DFT results

r2SCAN gives the (103) surface of Y3AlH4 (P4/mmm) a γ_surf of 1.35 J/m2.

r2SCAN+rVV10 predicts that SbF3 (antimony trifluoride) (R3m) has a formation energy from the elements of -2.50 eV atom⁻¹. In the lab, SbF3 (Ama2) shows a formation enthalpy of -216.6 kcal/mol (298 K).